Computed values

Crystal; System; Theory; Remark; Core-level Al 2p3/2 binding energy (from the vacuum level of the adsorbate-free surface, calibrated to one measured line) [eV]
F-terminated amorphous Al2O3 (7.2 F nm⁻²); "surface Al atom (bonded to 4 O and F, and to F of the adsorbate; 1.8 Å below the adsorbate-free surface's top heavy atom) beside intact adsorbed NF3, θ = 0.90 nm⁻²"; r²SCAN ΔSCF on r²SCAN+rVV10 geometries; "its lab check passed, but had no case like this; one small patch, and a learned potential made the glass; the surface is metastable, as it has a lower form; partly dissociated, with a bond stretched by over 18%; its calibration, in a metal, may not carry over; at best metastable, as a reacted form is lower"; 82.07